Simulation summary

compound  symmetry  system  functional  substitution energy [eV]
ScTaRuFe  F$\bar{4}$3m, No. 216  Hf-on-Ta substitution, 1 of 8 replaced  DFT (PBEsol)  -0.43